formula & system & functional & remark & quadrupolar coupling constant C$_Q$ of ⁵⁹Co [MHz] \\
\hline
α-Ge & Co$_{\mathrm{Ge}}$ defect, at the measured lattice, charge 0, spin 1/2, about C3v symmetry, nucleus: Co with 4 Ge at 2.35 to 2.38 Å, part of the defect and with the most spin & PBEsol on HSE06 geometries & not checked against measurements; another electronic state than HSE06's; may be spin-contaminated & -25.1 \\